According to r2SCAN+rVV10, the reaction Ti* + 4 CH3OH(g) → Ti vacancy holding 4 H + Ti(OCH3)4(g) at a top Ti atom (originally bonded to 5 O) on bare anatase TiO₂(101) surface (1.55 nm² cell) (remark: this method missed its lab check on which materials etch) has an overall reaction energy per atom removed of -0.65 eV.

According to scalar-relativistic r2SCAN, a pair of neutral As and Re atoms in vacuum (lowest electronic state found, spin-unrestricted) has a net number of unpaired electrons at 0.35 Å of 0.00, a net number of unpaired electrons at 0.4 Å of 2, a net number of unpaired electrons at 0.45 Å of 2, a net number of unpaired electrons at 0.5 Å of 0.00, a net number of unpaired electrons at 0.6 Å of 0.00 and a net number of unpaired electrons at 0.7 Å of 0.00.

According to r2SCAN+rVV10 + harmonic transition-state theory on rescaled r2SCAN geometries and vibrations, Bᵢ diffusion in titanium aluminide (TiAl) (space group P4/mmm, #123) (in the slowest direction, within the (001) plane) (remark: not checked against measurements; run without spin, though r2SCAN would give the crystal moments) has a log10 of the diffusion coefficient in m²/s at 100 °C of -35.7, a log10 of the diffusion coefficient in m²/s at 400 °C of -22.2, a log10 of the diffusion coefficient in m²/s at 800 °C of -15.9, an activation energy for diffusion from the Arrhenius slope at 400 °C of 2.25 eV and a log10 D0 (D0 in m²/s, T = 400 °C) of -5.4.

According to PBE0-D3(BJ)//ωB97X-D3(BJ), F⁺ fragment ion production via e⁻ + C₂F₅ → CF₃CF + F⁺ + 2e⁻ in the gas phase (parent molecule: pentafluoroethyl radical) (remark: not checked against measurements) has a thermodynamic threshold energy at 0 K of 22.45 eV.

According to r2SCAN+rVV10, a C atom (bonded to 2 H and 2 C) of intact adsorbed EtCOOH on hydroxylated monoclinic HfO2(-111), with 2.3 terminal OH and 2.3 bridging OH per nm² (coverage 0.76 per nm²) (remark: at best metastable, as a reacted form is lower) has a carbon–hydrogen bond length of 1.09 Å, a smallest bonded C–C distance of 1.50 Å, an upper end of the C–C bond-length range of 1.53 Å and a vertical distance above the highest heavy atom of the adsorbate-free surface of 2.6 Å.

According to r2SCAN on r2SCAN+rVV10 geometries, 2H-WS₂ (P63/mmc) substitutionally doped with vanadium to 7.7×10²⁰ cm⁻³ (4.17% of the tungsten sites) (bulk layered crystal, periodic array of neutral dopants, at the undoped r2SCAN+rVV10 lattice, no spin-orbit coupling) (remark: not checked against measurements) has an EV(doped) − EV(undoped) with the host cores aligned of 0.092 eV, a Bloch spectral weight of the VB edge of 97 %, a vanadium character of the valence band edge of 7.7 %, a shift of the conduction band minimum on doping, referenced to the host atomic cores of 0.038 eV, a Bloch character retained by the conduction band edge of 98 % and a CBM weight on V of 2.4 %.

According to rev-vdW-DF2//r2SCAN+rVV10, the reaction O-H* + MoOF4 → O-MoF4(OH)* on hydroxylated monoclinic ZrO2(-111), with 4.5 bridging OH per nm² (1.33 nm² cell) (remark: r2SCAN+rVV10 missed its lab check on barriers; includes a rearrangement of the surface; other bonds change too) has an activation barrier from the adsorbed state of 1.51 eV.

According to scalar-relativistic LDA, a pair of neutral Br and Zr atoms in vacuum (lowest electronic state found, relative to the separate atoms) (remark: not checked against measurements) has a two-body interaction energy at 0.3 Å separation of 8831.6 eV, a two-body interaction energy at 0.35 Å separation of 5920.6 eV, a two-body interaction energy at 0.4 Å separation of 4106.6 eV, a two-body interaction energy at 0.45 Å separation of 2974.0 eV, a two-body interaction energy at 0.5 Å separation of 2186.8 eV and a two-body interaction energy at 0.6 Å separation of 1162.6 eV.

At the r²SCAN level, an interstitial metal impurity, Mo, in hydrogenated amorphous Si with 10 at.% H (charge 0, mean over cells' lowest sites) (remark: a learned potential made the glass) shows a net spin moment of 0.7 μ_B.

According to r2SCAN-D4//PBE0-D3(BJ), the gas-phase reaction AlH2Me → AlHMe + H (remark: not checked against measurements) has a BDE at 298 K of 338.2 kJ/mol.

According to r2SCAN+rVV10//rev-vdW-DF2, the reaction MoO2(NH2)Cl* → MoO2(HCl)(NH)* on Mo/N-terminated β-Mo2N(001) (remark: this method puts whole depositions too far uphill) has a reaction energy at infinite separation of the adsorbed species of 2.87 eV.

According to LDA, rutile TiO₂ with 1 Be_Ti and 1 V_O per 16-f.u. cell (lowest arrangement found, stress-free, space group P1, the ideal rutile cell's axes a ≤ b) (remark: not checked against measurements; the rutile cell is partly reconstructed; the rutile cell can't hold a distortion that may lower it; undoped rutile TiO2 comes out much too soft; includes local shifts around the defects) has an average polar displacement of Ti along a of 0.004 Å, a b component of the average Ti polar displacement of 0.007 Å and a mean Ti polar displacement ⟨uc⟩ of 0.039 Å.

At the ωB97M-V/SMD//B3LYP-D4 level, the oxidative attack of aqueous HO₂⁻ on the Si–Ge bond of the Si(GeH₃)F₂–GeH₃ cluster model of SiGe (3 further explicit waters, etchant at 1 mol/L, an alternative to the lowest path found, multistep oxidation) (remark: this method missed its lab check; rough, as a constrained structure stands in for a saddle; ωB97M-V's barriers for Ge and SiGe are far above those from measured etch rates) shows a largest free energy barrier at 25 °C measured from the reactants or any preceding minimum of 62.5 kJ/mol.

According to r2SCAN+rVV10, Pca2₁ ZrO₂ with 6.25% Al on cation sites, compensated by vacancies on 1.56% of O sites ((111) film at 0% biaxial strain, one quasi-random Zr30Al2O63 cell) has a Born effective charge Z* of Al (average) of 3.37 e, a Born effective charge Z* of Zr (average) of 5.33 e and a Born effective charge Z* of O (average) of -2.64 e.

At the RPBE on r2SCAN+rVV10 geometries level, lone manganese atom on a free-standing one-layer 1T-PtSe₂ membrane with two Se vacancies, one in each face and as near each other as possible (remark: not checked against measurements; leaving the opening costs more) shows an energy barrier for passing through the monolayer from the landing site of 0.51 eV.

According to RPBE//r2SCAN+rVV10, formerly bare AlN(101̄0) after exchanging 2.2 N per nm² for Br at 3 Br per N (0.93 nm² cell) has a vacuum potential energy step change from the unmodified surface, relative to the deep-slab potential of 1.35 eV.

According to HSE06 ΔSCF on r2SCAN+rVV10 geometries, a Si atom (in SiH3; bonded to 3 H, and to N of the surface) of reacted SiH4 (split into SiH3 (on N and Si) and H (on Si)) on bare β-Si₃N₄ (0001) surface (coverage 0.67 per nm²) (remark: not checked against measurements; the surface is metastable, as it has a lower form; other products may be lower) has a Si 2p3/2 XPS peak shift in binding energy, referenced to Si with 4 bonded H neighbours in SiH₄ vapour of 0.51 eV.

At the CCSD(T)//ωB97X-D3(BJ) level, the gas-phase ion-pair formation e⁻ + Mo(O2CH) → Mo⁺ + O2CH⁻ + e⁻ (remark: not checked against measurements) shows a thermodynamic threshold energy at 0 K of 7.32 eV.

According to PBE0-D3(BJ), the gas-phase reaction CuH → Cu + H (remark: not checked against measurements) has a BDE at 298 K of 253.1 kJ/mol and a reaction entropy at a temperature of 298 K and a pressure of 1 bar of 85 J/(mol K).

At the LAK on r2SCAN geometries level, an O atom (neighbours Zn at 1.87 Å (which has 4 O), In at 2.03 Å (4 O), In at 2.09 Å (4 O); 2.02 Å from the defect) at an O vacancy holding one H (charge 0; as H on metal; the missing O was bonded to 3 In and 1 Zn; nearest metals In at 1.8 Å, Zn at 2.2 Å, In at 2.5 Å, In at 2.7 Å and In at 2.8 Å) in a-InGaZnO₄ (low density, 5.53 g/cc) (remark: not checked against measurements; a learned potential made the glass; it may ionize in a larger cell; this form is never the stable one in HSE06) shows a ¹⁷O isotropic hyperfine coupling constant of -35.7 MHz, an oxygen-17 principal hyperfine parameter A of smallest magnitude of -26.0 MHz, a principal ¹⁷O HFCC (middle in magnitude) of -26.1 MHz and a ¹⁷O hyperfine principal value (largest in magnitude) of -55.0 MHz.

According to HSE06, amorphous indium zinc oxide (1:2 In:Zn) with one O replaced by N (mean over sites, Fermi level at the conduction band minimum, against ½N2 and ½O2) (remark: a learned potential made the glass; not checked against measurements, and a related check on crystals missed) has a charged-state formation energy (q = +1) of 5.06 eV and a charged-state formation energy (q = -1) of 4.06 eV.

At the ωB97M-V//ωB97X-D3(BJ) level, the gas-phase dissociative ionization e⁻ + RuH2(CO)4 → RuH2(CO)3⁺ (rearranged) + CO + 2 e⁻ (remark: not checked against measurements; far from the other functionals) shows a thermodynamic threshold energy at 0 K of 9.17 eV.

At the r²SCAN level, an O atom (bonded to 1 Ga and 2 Zn; 2.84 Å from the defect) at an O vacancy (charge 0; the missing O was bonded to 3 Ga; nearest metals Ga at 1.5 Å, Ga at 1.7 Å, Ga at 2.6 Å, Ga at 3.4 Å and Zn at 3.4 Å) in a-In–Ga–Zn–O with cation ratio In:Ga:Zn = 1:2:1 (remark: such values missed their lab check; a learned potential made the glass; the sign means little, as η is near 1) shows a ¹⁷O quadrupole coupling constant (C_Q) of 4.44 MHz and an asymmetry ηQ of the quadrupole coupling tensor of 0.91.

According to binary-encounter-Bethe (BEB) theory on Hartree-Fock orbitals with an ωB97M-V threshold, gaseous ZrCl2(NH2)2 (name: diamidodichlorozirconium) (remark: not checked against measurements; Hartree-Fock's electronic state may differ from DFT's) has a total electron ionization cross section at 70 eV of 15.0 Å², a total electron ionization cross section at 100 eV of 14.6 Å², a total electron ionization cross section at 200 eV of 11.6 Å², a total electron ionization cross section at 500 eV of 6.82 Å² and a total electron ionization cross section at 1000 eV of 4.13 Å².

At the r2SCAN on r2SCAN+rVV10 geometries level, the reaction Si-O + HF → Si-F + H-O of one molecule with one Si-O bond in densified SiO₂ glass (at one 1.64 Å bond picked for a low product, with the attacked Si bonded to 4 O, and the leaving O to 2 Si at an angle of 123° to the bond) (remark: barely checked against measurements; the glass is a bond-switching model; probably about 0.2 eV too low, to judge by coupled cluster on molecules; a higher saddle may lie on the way) shows a barrier height ΔE‡ relative to the infinitely separated molecule and glass of 0.70 eV and an energy barrier relative to the most stable pre-reaction complex at the bond of 0.50 eV.

According to HSE06, ZrO₂ in the tetragonal P42/nmc structure with Cr replacing 12.5% of the cations, charge-balanced by vacancies on 3.12% of the O sites (stress-free, one quasi-random Zr28Cr4O62 cell) (remark: the same calculation in r2SCAN+rVV10 missed its lab check; the tetragonal cell is distorted, and is tetragonal only on average) has a mean static relative permittivity at constant strain of 25.5, a lowest principal static κ at fixed strain of 23.6, a median principal value of the static relative permittivity tensor, constant strain of 25.6 and a largest principal low-frequency dielectric constant, clamped (fixed strain) of 27.3.

According to GGA-PBEsol, B-doped wurtzite GaN with B on 16.7% of cation sites ((0001) film at -3% biaxial strain, one quasi-random Ga40B8N48 cell) (remark: not checked against measurements) has an electromechanical coupling factor kt² of 0.1 %.

According to r2SCAN+rVV10//rev-vdW-DF2, the surface reaction Si₂H₆(ads) + Cl(ads) → SiH₃SiH₂(ads) + HCl(ads) on the Si-terminated (011) surface of MnP-type RhSi (lattice parameters b < a < c) (remark: not checked against measurements; an adsorbate has partly split) has a reaction energy at infinite separation of the adsorbed species of 0.28 eV.

At the LDA level, a 4-layer stack of BN in Ab Bc Ca Ab stacking (sites lettered from the bottom, anions in capitals, doped by two symmetric gates, carriers at 300 K, atoms held fixed) (remark: not checked against measurements) shows a carrier fraction in layer 1 (counted from the bottom) at 3×10¹³ cm⁻² hole doping of 0.60, a carrier fraction in layer 2 (counted from the bottom) at 3×10¹³ cm⁻² hole doping of 0.14, a carrier fraction in layer 3 (counted from the bottom) at 3×10¹³ cm⁻² hole doping of 0.09, a carrier fraction in layer 4 (counted from the bottom) at 3×10¹³ cm⁻² hole doping of 0.17, a carrier fraction in layer 1 (counted from the bottom) at 1×10¹³ cm⁻² hole doping of 0.81 and a carrier fraction in layer 2 (counted from the bottom) at 1×10¹³ cm⁻² hole doping of 0.16.

According to r2SCAN-D4/SMD//B3LYP-D4, the cleavage of the Si–O bond by H₃PO₄ in water for the Si(OSiH₃)₂F-OSiH₃ cluster model of SiO₂ (3 further explicit waters, etchant at 1 mol/L, associative path) (remark: this method missed its lab check) has a largest free energy barrier at 25 °C measured from the reactants or any preceding minimum of 55.7 kJ/mol and a common logarithm of the transition-state theory (TST) rate per bond per second in 1 molar etchant at 25 °C of 3.0.

At the CCSD(T)//ωB97X-D3(BJ) level, the gas-phase ion-pair formation e⁻ + pyrrole → C4H4N⁺ (SMILES C1=C[N]C=C1) + H⁻ + e⁻ (remark: not checked against measurements; a ground state's spin is unsure) shows a thermodynamic threshold energy at 0 K of 12.37 eV.

According to PBE0-D3(BJ) on r2SCAN+rVV10 geometries, the reaction Si-O + HBr → Si-Br + H-O of one molecule with one Si-O bond in porous methylated silica glass (SiCOH) containing two CH3 groups per three Si (modeled by Si₂₇C₁₈O₄₅H₅₄) (at one 1.62 Å bond picked as typical, with the attacked Si bonded to 4 O, and the leaving O to 2 Si at an angle of 141° to the bond) (remark: the glass is a bond-switching model) has a calculated HOMO–LUMO gap at Γ of the initial molecule-free cell of 7.77 eV, a calculated Γ-point band gap of the supercell in the pre-reaction complex of 7.42 eV, a calculated zone-center band gap of the transition-state supercell of 6.84 eV and a calculated supercell band gap at Γ in the product state of 7.37 eV.